Computed values

With transition-state theory on HSE06-D3(BJ)//r2SCAN+rVV10, we obtain for the reaction O-H* + Si2Cl6 → O-Si(SiCl3)Cl2* + HCl (first ligand exchange; SiCl3 = trichlorosilyl) on OH/H-terminated Ge(100)-(2×1), one of each per dimer, with all OH groups on the same side of the dimer row (1.28 nm² surface cell) (remark: r2SCAN+rVV10 missed its lab check on barriers; a barrierless path may exist; a lower path may exist) a log10(k/s⁻¹) from the adsorbed state at 400 °C of 9.7.